DFT results

Cs3ClI2 [P-3m1, #164] by PBEsol => bulk elastic modulus 11 GPa
Rb2PbGeBr6 [R-3, #148], at 3 GPa by PBEsol (remark: without LO-TO splitting) => top zone-centre optical mode 180 cm⁻¹
ordered InAs0.25P0.75 [Pm-3m, #221] by PET-OMAD-S (machine-learned potential) => isotropic shear modulus μ (Hill approximation) 35.70 GPa, VRH Young's modulus 92.71 GPa, ω_max(Γ) of the simulation cell 244.7 cm⁻¹, excess enthalpy over a mechanical mixture of Fm-3m InP and Fm-3m InAs 11.26 meV atom⁻¹, ν_VRH 0.298, speed of sound (longitudinal, polycrystalline) 4.468 km s⁻¹
ordered In0.5Ga0.5S [Pmn21, #31], under uniaxial strain of -2.4% in the [010] direction by PBEsol (remark: doubtful: it relaxed to a cell whose proportions differ from the given one's by over 8%) => total energy per atom referenced to zero strain 4.108 meV atom⁻¹, uniaxial stress σ (positive in tension) -2.578 GPa
Ir3Ga2Al [P4/mmm] by r2SCAN => product of resistivity and electron mean free path along the c direction 21.80 10⁻¹⁶ Ω m²
Ca2MnO3 [P-3m1] by LDA => electron effective mass m* 0.73 m0
scandium tantalate [I41md, #109] by HSE06 => cell volume per atom 12 A^3/atom
Ti4AgSiN2 [P-6m2] by r2SCAN => N(E) within ~0.2 eV of EF 0.423 states/eV per atom
MgBeZn2O4 [P3m1] by HISS+SOC => computed direct gap Eg,dir 4.558 eV
rhombohedral barium titanate [R3m, #160], under biaxial strain of +2% in the (10-10) plane by LDA => computed bandgap 2.3 eV [measured: unstrained BaTiO3 (tetragonal, P4mm): band gap = 3.3 eV]
Sc3Al2AgSe8 [R3m] by SCAN+rVV10 => computed bandgap 0.7 eV
Mg6GeO8 [Fm-3m, #225] by r2SCAN => frequency of the lowest Γ-point optical mode (negative values denote imaginary frequencies) 212.6 cm⁻¹, lattice thermal conductivity (κxx + κyy + κzz)/3 at 300 K 15.84 W/(m·K), isotropic average of the lattice thermal conductivity tensor at 300 K in the absence of isotopic disorder 16.33 W/(m·K)